First-principles data

| Crystal | Space group | Case | Method | Remark | CBM effective mass [m_0] |
|---|---|---|---|---|---|
| scheelite-type VYO4 | - | - | TASK | doubtful | 3.53 |
| C2H6Se6 | P21/c | -1.5% uniaxial strain along [010] | r²SCAN+D3(BJ) | - | 1.40 |
| LiRbGeF6 | P312, No. 149 | - | rSCAN | - | 0.67 |
| SnIBr2 | C2/m, No. 12 | - | rev-vdW-DF2 | doubtful | 0.64 |
| Be2BO3H | R-3c, No. 167 | +1.5% biaxial strain in the (0001) plane | HSE06 | - | 1.31 |
| C3H9ClSn | P21/m | - | r²SCAN+D3(BJ) | - | 0.58 |
| bromoform (CHBr3) | P63, No. 173 | at 4 GPa | mBEEF | - | 1.99 |
| yttrium tungsten sulfide (Y6WS12) | R-3, No. 148 | - | TASK | doubtful | 1.08 |